* alpha-quartz SiO2, Mg–vacancy defect pair (Mg_Si–V_O), charge -1, spin 1/2, about C1 symmetry, nucleus: O with 2 Si at 1.61 to 1.62 Å, 1.62 Å from the atom with the most spin: r²SCAN on HSE06 geometries nuclear quadrupole coupling constant of ¹⁷O -4.92 MHz, spin-up minus spin-down electron count in the atom's Voronoi cell 0.075 electrons
* α-Al2O3 (#167), In substitutional on Al (In_Al), charge -1, spin 1/2, about C3 symmetry, nucleus: O with 4 Al at 1.85 to 1.99 Å, 3.15 Å from the atom with the most spin, mean of 3 alike: r²SCAN on HSE06 geometries (remark: this charge is never the stable one) nuclear quadrupole coupling constant of ¹⁷O 2.22 MHz, spin-up minus spin-down electron count in the atom's Voronoi cell 0.006 electrons
* polar orthorhombic HfO2 (#29), interstitial O (O_i), charge +1, spin 1/2, about C1 symmetry, nucleus: O with 1 O at 1.32 Å and 2 Hf at 2.14 to 2.19 Å, part of the defect and with the most spin: DD-PBE0 on HSE06 geometries (remark: this charge is never the stable one; the electron may be partly the host's own; the sign means little, as η is near 1) nuclear quadrupole coupling constant of ¹⁷O -12.9 MHz